Crystal & Symmetry & Case & Theory & Result \\
\hline
PbSi$_{4}$CGe$_{4}$ & #44 & +3% biaxial strain parallel to (001) & r2SCAN & lattice constant a 3.892 Å; lattice constant b 4.032 Å; cell parameter along the c axis 27.11 Å; ρ 4.855 g/cc; mean NN distance 2.343 Å; shortest C nearest-neighbour distance 2.114 Å \\
SnPd$_{4}$Te$_{5}$Se$_{5}$ & #156 & -2.25% strain applied along the [1$\bar{1}$00] axis & r2SCAN+rVV10 & lattice constant a 3.888 Å; cell parameter along the c axis 26.23 Å; ρ 7.520 g/cc; mean NN distance 2.656 Å; shortest Se nearest-neighbour distance 2.536 Å; maximum distance from Se to its first-shell neighbors 2.592 Å \\